Calculated properties

Crystal	Case	Functional	Remark	Result
Si at the coincidence interface of Ir(111) with Ti-terminated TiN(111)	substituting on the most open Ir site, one solute atom per 1.02 nm², matched at 16:13 surface cells, rotated by 13.9°, TiN strained by 0.8% and 0.8%	r²SCAN	not checked against measurements; an idealized interface, with no sites tried inside the TiN	impurity segregation energy with respect to the substitutional position in bulk Ir (negative = attractive) 0.26 eV
Sc at the Σ11 (113)[1-10] symmetric tilt grain boundary in fcc Ir	one solute atom per 0.86 nm²	RPBE	the same calculation in r2SCAN missed its lab check	energy change on moving the solute from a substitutional site in bulk Ir to the most stable segregation site -0.29 eV